{"formula": "antifluorite dimagnesium carbide", "case": "+1.5% equibiaxial strain in (001)", "xc": "hybrid DFT (HSE06)", "computed lowest direct bandgap [eV]": 2.103, "strain energy Es [meV per atom]": 5.395, "direction-averaged in-plane stress σip (positive for tension) [GPa]": 4.221}
{"formula": "MgB2C2", "sg": "Pnnm", "case": "at 20 GPa", "xc": "hybrid DFT (HSE06)", "computed lowest direct bandgap [eV]": 2.514}
{"formula": "CaGa₂SiN₄", "sg": "#121", "case": "at p = 3 GPa", "xc": "HSE03", "computed lowest direct bandgap [eV]": 3.311}
{"formula": "alpha-PbO2-type germanium dioxide", "case": "+5.4% shear deformation between [001] and [010]", "xc": "DFT (r2SCAN)", "computed lowest direct bandgap [eV]": 2.846, "observed": "unstrained GeO2 (rutile, P42/mnm): band gap 4.68 eV"}